reaction HI* → H* + I* on Ru(0001) precovered with 0.6 cymene per nm², 1.59 nm² cell, cymene: p-cymene by harmonic transition-state theory on r²SCAN+rVV10//rev-vdW-DF2 (remark: the same calculation in rev-vdW-DF2 missed its lab check on clean surfaces' barriers; the path may rise further; any barrier to entering the layer is left out; only an estimate, as no saddle converged) → base-10 logarithm of the reaction probability per incident gas molecule at 300 °C, if not blocked by the layer 0.0
the reaction Mo(PhMe)2* → Mo(cyclo[C(CH2)CHCHCHCHCH])(PhMe)* + H* on Mo(110) precovered with 9.1 CO per nm², 1.75 nm² cell by harmonic transition-state theory on r²SCAN+rVV10//rev-vdW-DF2 (remark: the same calculation in rev-vdW-DF2 missed its lab check on clean surfaces' barriers; any barrier to entering the layer is left out; may be too fast, as any rise to the separated fragments isn't counted) → base-10 logarithm of the reaction probability per incident gas molecule at 300 °C, if not blocked by the layer 0.0
the reaction Ir(CH2CHCH2)(CO)3* → Ir(CH2CCH2)(CO)3* + H* on Ir(211) precovered with 7.7 O per nm², 1.82 nm² cell by harmonic transition-state theory on RPBE//rev-vdW-DF2 (remark: the barrier may be too high, as the path starts above the reactants' lowest state; may be too fast, as any rise to the separated fragments isn't counted) → base-10 logarithm of the reaction probability per incident gas molecule at 300 °C, if not blocked by the layer -21.0
the reaction N2H4* → 2 NH2* on Rh(211) precovered with 9.4 NH per nm², 1.07 nm² cell by harmonic transition-state theory on rev-vdW-DF2 (remark: this method missed its lab check on clean surfaces' barriers; the barrier may be too high, as the path starts above the reactants' lowest state; the layer rearranges into a higher form than its reference, and a lower one may exist; any barrier to entering the layer is left out) → base-10 logarithm of the reaction probability per incident gas molecule at 300 °C, if not blocked by the layer -4.9